Relaxed structures from a DFT study of Pt(CH3)3Cp adsorbed on Si-terminated PtSi(011) (axes b < a < c) precovered with 15.8 Si per nm²

They can include metastable forms and reference structures, such as a clean host or a free molecule. Learned potentials proposed many of the starting structures, and made any amorphous part.

A slab (C8H14Pt49Si73), relaxed in rev-vdW-DF2 with the first 48 atoms held:
144
Lattice="13.2958 0 0 -5.9615 11.8844 0 0 0 30" pbc="T T F"
Si 6.135 1.099 6
Si 12.101 1.52 6
Si 1.321 4.07 6
Si 7.286 4.491 6
Si -3.494 7.041 6
Si 2.472 7.462 6
Si 4.988 10.012 6
Si -2.342 10.433 6
Pt 3.877 0.831 6.859
Pt 8.06 2.352 6.859
Pt -0.938 3.802 6.859
Pt 3.245 5.323 6.859
Pt 7.544 6.773 6.859
Pt -1.569 8.294 6.859
Pt 2.729 9.744 6.859
Pt 6.912 11.265 6.859
Pt 10.164 0.376 7.21
Pt 1.167 1.826 7.21
Pt 5.35 3.347 7.21
Pt 9.648 4.797 7.21
Pt 0.535 6.318 7.21
Pt 4.834 7.768 7.21
Pt -4.279 9.289 7.21
Pt 0.019 10.739 7.21
Si 7.906 0.108 8.069
Si 10.422 2.658 8.069
Si 3.091 3.079 8.069
Si 5.607 5.629 8.069
Si -1.723 6.051 8.069
Si 0.793 8.601 8.069
Si 6.758 9.022 8.069
Si -4.021 11.572 8.069
Si 4.608 0.151 9.099
Si 7.124 2.701 9.099
Si -0.206 3.122 9.099
Si 2.31 5.672 9.099
Si 8.275 6.093 9.099
Si -2.505 8.643 9.099
Si 3.461 9.065 9.099
Si 5.977 11.615 9.099
Pt 0.567 0.984 9.958
Pt 4.866 2.433 9.958
Pt 9.049 3.955 9.958
Pt 0.051 5.405 9.958
Pt 4.234 6.926 9.958
Pt 8.533 8.376 9.958
Pt -0.58 9.897 9.958
Pt 3.719 11.347 9.958
Pt 6.952 0.452 10.274
Pt 11.157 1.957 10.276
Pt 2.112 3.392 10.284
Pt 6.351 4.928 10.3
Pt -2.696 6.367 10.29
Pt 1.513 7.899 10.312
Pt -3.317 10.868 10.302
Pt 5.83 9.364 10.379
Si 2.903 1.281 11.116
Si 8.894 1.698 11.112
Si -1.916 4.248 11.114
Si 4.078 4.641 11.059
Si -0.754 7.637 11.11
Si 1.765 10.206 11.105
Si 6.578 7.211 11.158
Si 7.733 10.632 11.262
Si -0.368 1.255 12.221
Si 0.741 4.668 12.207
Si 3.303 7.173 12.218
Si 9.256 7.606 12.198
Si -1.559 10.239 12.186
Si 4.441 10.532 12.207
Si 5.609 1.812 12.278
Si 8.04 4.277 12.27
Pt 10.63 0.917 12.953
Pt -3.885 9.859 13.038
Pt 0.431 11.513 13.016
Pt 1.549 2.566 13.077
Pt 10.065 5.516 13.126
Pt 0.983 6.904 13.072
Pt 5.222 8.429 13.199
Pt 3.59 0.476 13.277
Pt -1.179 3.438 13.296
Pt 3.156 4.932 13.266
Pt -1.685 8.017 13.314
Pt 2.492 9.343 13.26
Pt 8.05 2.013 13.353
Pt 7.324 6.426 13.375
Pt 6.762 10.977 13.654
Pt 5.993 3.797 13.794
Si 0.205 9.318 14.13
Si 3.816 2.754 14.201
Si 9.901 3.27 14.237
Si -0.962 5.776 14.171
Si 4.993 6.106 14.244
Si 7.587 8.731 14.246
Si 2.725 11.652 14.16
Si 1.326 0.47 14.393
Si 5.582 0.014 15.306
Si 11.209 0.276 15.378
Si -3.398 9.455 15.514
Si 1.032 2.749 15.612
Si 1.132 6.472 15.562
Si 4.407 8.425 15.586
Si 11.978 2.485 15.691
Si 10.152 5.523 15.69
Si 2.706 4.776 15.799
Si 8.055 6.581 15.806
Si 2.058 8.693 15.772
Si -2.706 11.654 15.777
Si 6.066 2.424 15.89
Si -1.463 8.265 15.915
Si 8.364 1.893 16.003
Si 6.131 10.018 16.042
Si 6.378 4.965 16.089
Si 3.165 11.571 16.484
Si 3.749 2.738 16.62
Si 0.172 9.899 16.566
Si -0.995 6.083 16.727
Si 4.473 6.287 16.655
Si 10.056 3.414 16.772
Si 8.037 8.74 16.777
Si 2.036 1.207 17.234
H 6.767 0.168 18.602
H 4.989 0.394 18.708
H -2.339 10.693 18.737
H 0.726 7.673 18.827
H -1.921 8.949 18.758
H 2.504 9.711 18.866
C 5.904 0.187 19.285
C -2.015 9.857 19.375
C 0.998 8.272 19.694
C 1.937 9.337 19.717
H 6.048 0.99 20.023
H -2.777 9.686 20.149
Pt -0.172 10.235 20.252
C 0.466 8.115 21.021
H 3.921 0.061 21.098
C 1.999 9.852 21.057
H -0.26 7.371 21.335
H 2.643 10.655 21.404
C -1.312 11.305 21.61
C 1.102 9.08 21.854
H 5.323 0.043 22.214
H -1.844 10.593 22.256
H 0.907 9.229 22.913

A slab (C8H14Pt49Si73), relaxed in rev-vdW-DF2 with the first 48 atoms held:
144
Lattice="13.2958 0 0 -5.9615 11.8844 0 0 0 30" pbc="T T F"
Si 6.135 1.099 6
Si 12.101 1.52 6
Si 1.321 4.07 6
Si 7.286 4.491 6
Si -3.494 7.041 6
Si 2.472 7.462 6
Si 4.988 10.012 6
Si -2.342 10.433 6
Pt 3.877 0.831 6.859
Pt 8.06 2.352 6.859
Pt -0.938 3.802 6.859
Pt 3.245 5.323 6.859
Pt 7.544 6.773 6.859
Pt -1.569 8.294 6.859
Pt 2.729 9.744 6.859
Pt 6.912 11.265 6.859
Pt 10.164 0.376 7.21
Pt 1.167 1.826 7.21
Pt 5.35 3.347 7.21
Pt 9.648 4.797 7.21
Pt 0.535 6.318 7.21
Pt 4.834 7.768 7.21
Pt -4.279 9.289 7.21
Pt 0.019 10.739 7.21
Si 7.906 0.108 8.069
Si 10.422 2.658 8.069
Si 3.091 3.079 8.069
Si 5.607 5.629 8.069
Si -1.723 6.051 8.069
Si 0.793 8.601 8.069
Si 6.758 9.022 8.069
Si -4.021 11.572 8.069
Si 4.608 0.151 9.099
Si 7.124 2.701 9.099
Si -0.206 3.122 9.099
Si 2.31 5.672 9.099
Si 8.275 6.093 9.099
Si -2.505 8.643 9.099
Si 3.461 9.065 9.099
Si 5.977 11.615 9.099
Pt 0.567 0.984 9.958
Pt 4.866 2.433 9.958
Pt 9.049 3.955 9.958
Pt 0.051 5.405 9.958
Pt 4.234 6.926 9.958
Pt 8.533 8.376 9.958
Pt -0.58 9.897 9.958
Pt 3.719 11.347 9.958
Pt 6.952 0.452 10.274
Pt 11.156 1.957 10.278
Pt 2.112 3.392 10.283
Pt 6.351 4.929 10.3
Pt -2.697 6.367 10.29
Pt 1.513 7.9 10.313
Pt -3.317 10.869 10.303
Pt 5.83 9.365 10.378
Si 2.902 1.281 11.116
Si 8.893 1.698 11.113
Si -1.916 4.249 11.115
Si 4.078 4.642 11.057
Si -0.754 7.637 11.109
Si 1.766 10.206 11.108
Si 6.579 7.211 11.158
Si 7.732 10.632 11.261
Si -0.372 1.257 12.22
Si 0.74 4.672 12.208
Si 3.3 7.176 12.217
Si 9.255 7.607 12.199
Si -1.559 10.24 12.186
Si 4.439 10.534 12.207
Si 5.607 1.811 12.278
Si 8.04 4.278 12.27
Pt 10.627 0.919 12.956
Pt -3.885 9.86 13.038
Pt 0.429 11.512 13.016
Pt 1.546 2.567 13.073
Pt 10.064 5.517 13.126
Pt 0.983 6.908 13.077
Pt 5.222 8.429 13.193
Pt 3.588 0.476 13.278
Pt -1.18 3.44 13.297
Pt 3.153 4.934 13.263
Pt -1.685 8.017 13.312
Pt 2.494 9.345 13.265
Pt 8.047 2.014 13.353
Pt 7.324 6.428 13.376
Pt 6.76 10.979 13.651
Pt 5.989 3.799 13.79
Si 0.206 9.318 14.132
Si 3.812 2.756 14.199
Si 9.899 3.272 14.237
Si -0.963 5.778 14.174
Si 4.99 6.109 14.24
Si 7.585 8.733 14.245
Si 2.721 11.655 14.164
Si 1.321 0.473 14.39
Si 5.573 0.021 15.303
Si 11.202 0.276 15.383
Si -3.406 9.462 15.516
Si 1.024 2.757 15.604
Si 1.127 6.479 15.569
Si 4.399 8.43 15.578
Si 11.971 2.485 15.693
Si 10.151 5.528 15.692
Si 2.702 4.783 15.794
Si 8.054 6.587 15.808
Si 2.051 8.701 15.786
Si -2.714 11.66 15.778
Si 6.059 2.428 15.888
Si -1.471 8.27 15.909
Si 8.357 1.898 16.004
Si 6.125 10.018 16.036
Si 6.375 4.971 16.083
Si 3.156 11.577 16.49
Si 3.741 2.745 16.617
Si 0.159 9.907 16.568
Si -0.999 6.093 16.732
Si 4.47 6.293 16.65
Si 10.051 3.418 16.772
Si 8.029 8.745 16.781
Si 2.025 1.217 17.228
H 6.557 0.235 18.597
H 4.77 0.392 18.653
H -1.983 8.935 18.721
H -2.511 10.65 18.712
H 0.694 7.76 18.938
H 2.378 9.874 18.974
C 5.677 0.238 19.258
C -2.148 9.827 19.346
C 0.914 8.39 19.798
C 1.803 9.497 19.819
H 5.769 1.067 19.975
H -2.915 9.598 20.101
Pt -0.355 10.31 20.271
H 3.63 0.069 20.999
C 0.353 8.241 21.113
C 1.804 10.046 21.147
H -0.347 7.471 21.427
H 2.401 10.886 21.492
C -1.591 11.366 21.556
C 0.921 9.254 21.939
H 4.992 0.156 22.161
H -2.11 10.65 22.208
H 0.689 9.42 22.988

A slab (C8H14Pt49Si73), relaxed in rev-vdW-DF2 with the first 48 atoms held:
144
Lattice="13.2958 0 0 -5.9615 11.8844 0 0 0 30" pbc="T T F"
Si 6.135 1.099 6
Si 12.101 1.52 6
Si 1.321 4.07 6
Si 7.286 4.491 6
Si -3.494 7.041 6
Si 2.472 7.462 6
Si 4.988 10.012 6
Si -2.342 10.433 6
Pt 3.877 0.831 6.859
Pt 8.06 2.352 6.859
Pt -0.938 3.802 6.859
Pt 3.245 5.323 6.859
Pt 7.544 6.773 6.859
Pt -1.569 8.294 6.859
Pt 2.729 9.744 6.859
Pt 6.912 11.265 6.859
Pt 10.164 0.376 7.21
Pt 1.167 1.826 7.21
Pt 5.35 3.347 7.21
Pt 9.648 4.797 7.21
Pt 0.535 6.318 7.21
Pt 4.834 7.768 7.21
Pt -4.279 9.289 7.21
Pt 0.019 10.739 7.21
Si 7.906 0.108 8.069
Si 10.422 2.658 8.069
Si 3.091 3.079 8.069
Si 5.607 5.629 8.069
Si -1.723 6.051 8.069
Si 0.793 8.601 8.069
Si 6.758 9.022 8.069
Si -4.021 11.572 8.069
Si 4.608 0.151 9.099
Si 7.124 2.701 9.099
Si -0.206 3.122 9.099
Si 2.31 5.672 9.099
Si 8.275 6.093 9.099
Si -2.505 8.643 9.099
Si 3.461 9.065 9.099
Si 5.977 11.615 9.099
Pt 0.567 0.984 9.958
Pt 4.866 2.433 9.958
Pt 9.049 3.955 9.958
Pt 0.051 5.405 9.958
Pt 4.234 6.926 9.958
Pt 8.533 8.376 9.958
Pt -0.58 9.897 9.958
Pt 3.719 11.347 9.958
Pt 6.95 0.448 10.278
Pt 11.159 1.957 10.276
Pt 2.111 3.393 10.28
Pt 6.35 4.929 10.303
Pt -2.693 6.369 10.293
Pt 1.51 7.901 10.316
Pt -3.316 10.869 10.3
Pt 5.829 9.364 10.38
Si 2.904 1.282 11.105
Si 8.896 1.696 11.106
Si -1.914 4.249 11.117
Si 4.076 4.642 11.057
Si -0.756 7.641 11.126
Si 1.765 10.205 11.109
Si 6.579 7.212 11.159
Si 7.731 10.632 11.262
Si -0.369 1.251 12.22
Si 0.741 4.669 12.204
Si 3.299 7.175 12.219
Si 9.261 7.603 12.197
Si -1.557 10.237 12.186
Si 4.436 10.527 12.209
Si 5.608 1.805 12.277
Si 8.05 4.277 12.267
Pt 10.631 0.913 12.948
Pt -3.891 9.856 13.027
Pt 0.426 11.51 13.028
Pt 1.548 2.564 13.065
Pt 10.072 5.518 13.129
Pt 0.977 6.9 13.07
Pt 5.221 8.429 13.201
Pt 3.583 0.471 13.261
Pt 8.052 2.015 13.341
Pt -1.175 3.436 13.298
Pt 3.155 4.931 13.263
Pt -1.68 8.033 13.337
Pt 2.482 9.341 13.265
Pt 7.327 6.422 13.374
Pt 6.766 10.979 13.663
Pt 5.989 3.798 13.772
Si 3.816 2.748 14.191
Si 9.905 3.269 14.235
Si -0.959 5.777 14.177
Si 4.992 6.105 14.241
Si 7.585 8.728 14.239
Si 0.206 9.332 14.172
Si 2.724 11.653 14.156
Si 1.332 0.474 14.396
Si 5.614 0.005 15.334
Si 11.207 0.271 15.375
Si -3.378 9.443 15.499
Si 1.025 2.761 15.589
Si 1.14 6.465 15.564
Si 4.418 8.419 15.591
Si 11.975 2.477 15.694
Si 10.169 5.522 15.694
Si 2.714 4.769 15.796
Si 8.069 6.573 15.802
Si 2.069 8.683 15.788
Si -2.679 11.643 15.758
Si 6.071 2.435 15.893
Si -1.445 8.265 15.942
Si 8.369 1.9 15.97
Si 6.137 10.016 16.05
Si 6.386 4.96 16.074
Si 3.161 11.577 16.482
Si 3.75 2.727 16.604
Si 0.204 9.9 16.633
Si -0.979 6.078 16.738
Si 4.485 6.278 16.656
Si 10.058 3.412 16.774
Si 8.05 8.734 16.761
Si 2.028 1.188 17.19
H 7.061 0.441 18.622
C 6.347 1.159 19.021
H 7.539 3.056 19.093
C 6.598 2.538 19.274
H -1.468 11.797 19.343
C 4.994 0.875 19.417
C 5.409 3.122 19.821
C 4.427 2.087 19.907
H 5.269 4.165 20.093
H 3.417 2.201 20.295
Pt 6.21 1.496 21.34
H 1.824 11.28 21.35
H 8.708 2.104 21.903
H 0.209 10.829 21.997
C 1.008 11.582 22.022
C 7.761 2.361 22.399
H 7.619 3.451 22.388
H 4.298 0.854 23.024
H 1.395 11.666 23.045
C 5.165 1.523 23.122
H 4.822 2.551 23.309
H 7.791 2.011 23.438
H 5.783 1.19 23.965

A slab (C8H14Pt49Si73), relaxed in rev-vdW-DF2 with the first 48 atoms held:
144
Lattice="13.2958 0 0 -5.9615 11.8844 0 0 0 30" pbc="T T F"
Si 6.135 1.099 6
Si 12.101 1.52 6
Si 1.321 4.07 6
Si 7.286 4.491 6
Si -3.494 7.041 6
Si 2.472 7.462 6
Si 4.988 10.012 6
Si -2.342 10.433 6
Pt 3.877 0.831 6.859
Pt 8.06 2.352 6.859
Pt -0.938 3.802 6.859
Pt 3.245 5.323 6.859
Pt 7.544 6.773 6.859
Pt -1.569 8.294 6.859
Pt 2.729 9.744 6.859
Pt 6.912 11.265 6.859
Pt 10.164 0.376 7.21
Pt 1.167 1.826 7.21
Pt 5.35 3.347 7.21
Pt 9.648 4.797 7.21
Pt 0.535 6.318 7.21
Pt 4.834 7.768 7.21
Pt -4.279 9.289 7.21
Pt 0.019 10.739 7.21
Si 7.906 0.108 8.069
Si 10.422 2.658 8.069
Si 3.091 3.079 8.069
Si 5.607 5.629 8.069
Si -1.723 6.051 8.069
Si 0.793 8.601 8.069
Si 6.758 9.022 8.069
Si -4.021 11.572 8.069
Si 4.608 0.151 9.099
Si 7.124 2.701 9.099
Si -0.206 3.122 9.099
Si 2.31 5.672 9.099
Si 8.275 6.093 9.099
Si -2.505 8.643 9.099
Si 3.461 9.065 9.099
Si 5.977 11.615 9.099
Pt 0.567 0.984 9.958
Pt 4.866 2.433 9.958
Pt 9.049 3.955 9.958
Pt 0.051 5.405 9.958
Pt 4.234 6.926 9.958
Pt 8.533 8.376 9.958
Pt -0.58 9.897 9.958
Pt 3.719 11.347 9.958
Pt 6.953 0.451 10.274
Pt 11.156 1.958 10.279
Pt 2.111 3.391 10.283
Pt 6.35 4.929 10.302
Pt -2.696 6.368 10.29
Pt 1.512 7.901 10.316
Pt -3.316 10.868 10.302
Pt 5.83 9.365 10.376
Si 2.902 1.281 11.117
Si 8.894 1.698 11.114
Si -1.916 4.25 11.116
Si 4.076 4.642 11.056
Si -0.754 7.638 11.114
Si 1.767 10.205 11.111
Si 6.579 7.212 11.157
Si 7.732 10.633 11.259
Si -0.372 1.259 12.22
Si 0.738 4.675 12.21
Si 3.296 7.178 12.216
Si 9.259 7.607 12.198
Si -1.559 10.238 12.186
Si 4.437 10.536 12.208
Si 5.607 1.808 12.273
Si 8.046 4.277 12.269
Pt 10.627 0.92 12.958
Pt -3.885 9.86 13.034
Pt 0.433 11.51 13.009
Pt 1.544 2.569 13.077
Pt 10.066 5.518 13.127
Pt 0.983 6.909 13.081
Pt 5.224 8.428 13.185
Pt 3.589 0.476 13.281
Pt -1.181 3.442 13.299
Pt 3.151 4.935 13.261
Pt -1.682 8.022 13.319
Pt 2.495 9.346 13.273
Pt 8.047 2.013 13.354
Pt 7.326 6.426 13.373
Pt 6.759 10.979 13.645
Pt 5.986 3.802 13.771
Si 0.207 9.322 14.145
Si 3.81 2.757 14.194
Si 9.899 3.272 14.24
Si -0.964 5.78 14.181
Si 4.989 6.113 14.233
Si 7.584 8.733 14.239
Si 2.723 11.656 14.171
Si 1.319 0.472 14.392
Si 5.57 0.026 15.287
Si 11.2 0.277 15.385
Si -3.407 9.461 15.51
Si 1.028 2.756 15.61
Si 1.12 6.483 15.58
Si 4.391 8.433 15.568
Si 11.974 2.485 15.693
Si 10.16 5.529 15.696
Si 2.704 4.792 15.79
Si 8.063 6.589 15.804
Si 2.045 8.704 15.805
Si -2.716 11.66 15.778
Si 6.065 2.441 15.87
Si -1.472 8.276 15.92
Si 8.359 1.899 16.01
Si 6.121 10.016 16.026
Si 6.38 4.978 16.067
Si 3.154 11.576 16.498
Si 3.747 2.756 16.61
Si 4.474 6.298 16.644
Si 0.155 9.923 16.581
Si -0.997 6.101 16.749
Si 10.054 3.419 16.774
Si 8.026 8.748 16.773
Si 2.039 1.224 17.234
H 5.373 0.566 18.304
H -2.562 10.158 18.365
H -2.367 8.486 18.989
H 0.837 8.694 19.161
C -2.499 9.541 19.275
C 5.553 0.401 19.364
H 1.68 11.483 19.392
H -0.546 7.682 19.679
H -3.438 9.645 19.84
C 0.789 11.784 19.941
C 0.13 8.495 19.981
H 3.619 1.066 20.314
C 4.622 0.665 20.429
Pt -0.91 10.237 20.407
H 0.689 8.182 20.875
C 0.617 11.731 21.364
H -2.045 8.088 21.518
C 5.264 0.334 21.653
C -1.767 9.08 21.895
H 1.363 11.421 22.09
H -2.666 9.594 22.263
H 4.819 0.409 22.642
H -1.041 8.968 22.713

A slab (C8H14Pt49Si73), relaxed in rev-vdW-DF2 with the first 48 atoms held:
144
Lattice="13.2958 0 0 -5.9615 11.8844 0 0 0 30" pbc="T T F"
Si 6.135 1.099 6
Si 12.101 1.52 6
Si 1.321 4.07 6
Si 7.286 4.491 6
Si -3.494 7.041 6
Si 2.472 7.462 6
Si 4.988 10.012 6
Si -2.342 10.433 6
Pt 3.877 0.831 6.859
Pt 8.06 2.352 6.859
Pt -0.938 3.802 6.859
Pt 3.245 5.323 6.859
Pt 7.544 6.773 6.859
Pt -1.569 8.294 6.859
Pt 2.729 9.744 6.859
Pt 6.912 11.265 6.859
Pt 10.164 0.376 7.21
Pt 1.167 1.826 7.21
Pt 5.35 3.347 7.21
Pt 9.648 4.797 7.21
Pt 0.535 6.318 7.21
Pt 4.834 7.768 7.21
Pt -4.279 9.289 7.21
Pt 0.019 10.739 7.21
Si 7.906 0.108 8.069
Si 10.422 2.658 8.069
Si 3.091 3.079 8.069
Si 5.607 5.629 8.069
Si -1.723 6.051 8.069
Si 0.793 8.601 8.069
Si 6.758 9.022 8.069
Si -4.021 11.572 8.069
Si 4.608 0.151 9.099
Si 7.124 2.701 9.099
Si -0.206 3.122 9.099
Si 2.31 5.672 9.099
Si 8.275 6.093 9.099
Si -2.505 8.643 9.099
Si 3.461 9.065 9.099
Si 5.977 11.615 9.099
Pt 0.567 0.984 9.958
Pt 4.866 2.433 9.958
Pt 9.049 3.955 9.958
Pt 0.051 5.405 9.958
Pt 4.234 6.926 9.958
Pt 8.533 8.376 9.958
Pt -0.58 9.897 9.958
Pt 3.719 11.347 9.958
Pt 6.95 0.447 10.278
Pt 11.159 1.957 10.276
Pt 2.11 3.393 10.279
Pt 6.35 4.929 10.303
Pt -2.694 6.369 10.293
Pt 1.51 7.901 10.317
Pt -3.316 10.869 10.301
Pt 5.829 9.364 10.38
Si 2.904 1.282 11.106
Si 8.895 1.697 11.105
Si -1.914 4.249 11.116
Si 4.075 4.643 11.056
Si -0.756 7.641 11.125
Si 1.765 10.205 11.109
Si 6.579 7.212 11.159
Si 7.732 10.632 11.262
Si -0.37 1.252 12.219
Si 0.74 4.67 12.205
Si 3.298 7.176 12.219
Si 9.26 7.605 12.198
Si -1.556 10.238 12.187
Si 4.435 10.529 12.209
Si 5.607 1.806 12.277
Si 8.049 4.278 12.267
Pt 10.63 0.914 12.948
Pt -3.89 9.857 13.029
Pt 0.426 11.512 13.029
Pt 1.546 2.565 13.065
Pt 10.072 5.52 13.129
Pt 0.977 6.901 13.072
Pt 5.221 8.43 13.198
Pt 3.583 0.472 13.263
Pt 8.049 2.017 13.34
Pt -1.177 3.437 13.296
Pt 3.155 4.933 13.262
Pt -1.681 8.033 13.337
Pt 2.483 9.342 13.267
Pt 7.326 6.424 13.376
Pt 6.765 10.98 13.661
Pt 5.986 3.8 13.767
Si 3.815 2.749 14.188
Si 9.903 3.271 14.233
Si -0.959 5.777 14.178
Si 4.991 6.109 14.24
Si 7.584 8.73 14.24
Si 0.206 9.333 14.172
Si 2.724 11.655 14.157
Si 1.33 0.476 14.396
Si 5.611 0.009 15.333
Si 11.205 0.272 15.374
Si -3.38 9.448 15.502
Si 1.022 2.764 15.59
Si 1.138 6.467 15.566
Si 4.414 8.423 15.587
Si 11.973 2.477 15.692
Si 10.169 5.524 15.694
Si 2.714 4.772 15.795
Si 8.069 6.575 15.803
Si 2.066 8.686 15.793
Si -2.682 11.647 15.759
Si 6.069 2.44 15.893
Si -1.446 8.269 15.94
Si 8.367 1.904 15.968
Si 6.134 10.017 16.048
Si 6.385 4.962 16.07
Si 3.158 11.581 16.482
Si 3.747 2.729 16.602
Si 0.201 9.907 16.634
Si -0.981 6.082 16.738
Si 4.485 6.282 16.655
Si 10.057 3.414 16.771
Si 8.048 8.737 16.762
Si 2.022 1.194 17.191
H 7.063 0.556 18.64
C 6.402 1.324 19.037
H 7.706 3.158 19.08
C 6.735 2.701 19.265
H 4.483 0.21 19.4
C 5.038 1.146 19.435
C 5.593 3.362 19.79
C 4.534 2.394 19.898
H 5.526 4.415 20.053
H 3.525 2.585 20.254
Pt 6.273 1.715 21.35
H 8.854 1.247 21.384
H 0.68 11.032 21.766
C 8.199 1.765 22.099
H 8.512 2.814 22.197
C 0.125 11.793 22.332
H -0.941 11.527 22.367
H 8.27 1.274 23.076
H 5.884 3.641 23.099
C 5.733 2.554 23.162
H 4.673 2.337 23.35
H 0.516 11.84 23.356
H 6.335 2.155 23.988
